First-principles data

Calculations on a Sb atom (in C6H18SbSi2Zn; bonded to Zn and 2 Si) of the adsorbed product of the step O-ZnCl* + Sb(SiMe3)3 → O-Zn(Sb(SiMe3)2)* + SiMe3Cl (earlier: ZnCl2 binds at O-H and loses Cl as HCl) on α-cristobalite SiO2(101) surface with 4.9 single silanol groups per nm² (coverage 0.61 per nm²) with r²SCAN ΔSCF on r²SCAN+rVV10 geometries (remark: its lab check passed, but had no case like this; its calibration, in a metal, may not carry over; the product may have lower forms) yield a Sb 3d5/2 core-level binding energy (CLBE, from the surface's pre-adsorption vacuum level, aligned to one measured peak) of 533.20 eV.